Within r²SCAN+rVV10, K2Li2TiSe4 [I-42m] is found to have a selenium electric field gradient (V_zz) of 2.17 ×10²¹ V/m² and an EFG asymmetry parameter η at the Se site of 0.32.

Mg3PtGa [P21/c] was studied in r2SCAN, where its electronic DOS at the Fermi energy equals 0.32 per eV per atom.

Within r2SCAN, Sc3FeSi3 [Pnma] is found to have a Bader volume averaged over Sc sites of 11.4 Å^3, a Bader volume averaged over Fe sites of 16.3 Å^3 and a Bader volume averaged over Si sites of 22.4 Å^3.

KUSe3S [P21/m] was studied in r²SCAN+rVV10 shifted to the HSE06 gap, where its principal refractive index at 589 nm (32° from a) equals 2.95, its real part of the refractive index at 589 nm with the electric field 12° off the b axis equals 3.39 and its principal refractive index at 589 nm (axis inclined 11° to c) equals 4.41.

Within r2SCAN, Ti2CrRu [P4/mmm] is found to have a L* value of 79, an a* of 3, a yellowness (b*) of -1 and a C* (CIELAB color) of 3.

Within r²SCAN+rVV10 shifted to the HSE06 gap, C16H6N4O4 [P21] is found to have a principal refractive index at 589 nm (22° from a) of 1.77, a principal refractive index at 589 nm (axis inclined 20° to c) of 2.93 and a refractive index at 589 nm for light polarized along b of 3.47.

Within r2SCAN, Hf2Zn3Ga [Pmm2] is found to have an Im ε_inter at ħω = 0.5 eV of 31, an Im ε_inter at ħω = 0.75 eV of 26, an Im ε_inter at ħω = 1 eV of 22, an Im ε_inter at ħω = 1.25 eV of 23, an Im ε_inter at ħω = 1.5 eV of 25 and an Im ε_inter at ħω = 2 eV of 17.

SrCaZn2Bi4 [I4mm] was studied in r²SCAN+rVV10, where its mean interband ε″ (800–2500 nm) equals 9.9.

CaLa2Zn6 [P6/mmm] was studied in r2SCAN, where its cell volume per atom equals 22 A^3/atom.

Mo2AlC MAX phase [P63/mmc] was studied in r2SCAN, where its width of the hyperbolic frequency range equals 0.00 eV and its mean interband ε″ (800–2500 nm) equals 24.

Within r2SCAN, PdZn3 [I4/mmm] is found to have a plasma energy ħω_p of 7.15 eV, a root-mean-square Fermi velocity of 11.5 ×10⁵ m/s, a resistivity–mean free path product (ρλ) of 11.3 ×10⁻¹⁶ Ω m², a ħω_p,min of 5.47 eV, a max. plasma freq. of 7.86 eV and a ρλ along the most favorable axis of 9.59 ×10⁻¹⁶ Ω m².

Ag4InGa3 [Imm2] was studied in r2SCAN, where its real relative permittivity (n² − k²) at 633 nm equals -23 and its ε″(633 nm) equals 22.

Within r²SCAN+rVV10, FrSbCl6 [C2/c] is found to have a Sb 5s orbital occupancy per atom of 1.3, a normalized first moment of the occupied Sb 5s projected density of states about the VBM of -9.99 eV, a Sb 5p orbital occupancy per atom of 2.2, a Cl 3p orbital occupancy per atom of 5.4 and a normalized first moment of the occupied Cl 3p projected density of states about the VBM of -1.32 eV.

Within r2SCAN, MnFe3Co8Ga4 [R-3m] is found to have a Mn 3d orbital occupancy per atom of 5.7, a barycentre of the filled part of the Mn 3d band referenced to the Fermi energy of -2.20 eV, a Fe 3d orbital occupancy per atom of 6.6, a barycentre of the filled part of the Fe 3d band referenced to the Fermi energy of -3.08 eV, a Co 3d orbital occupancy per atom of 7.9 and a barycentre of the filled part of the Co 3d band referenced to the Fermi energy of -1.91 eV.

C8H12ClCu [P-1] was studied in r²SCAN+rVV10, where its m_h* at 16° from [1−10] equals 15 m_0 and its m_h* at 15° from [110] equals 40 m_0.

AgTa4S8 [Pm] was studied in r²SCAN+rVV10, where its theoretical band gap with SOC equals 0.00 eV.